crystal  symmetry  method  remark  magnetic moment [μB per atom]
GdTiSbO6  Pna21  DFT (r2SCAN)  the magnetic order is undecided  0.00
HfGeTe4  Cmc21  vdW-DF-cx  -  0.00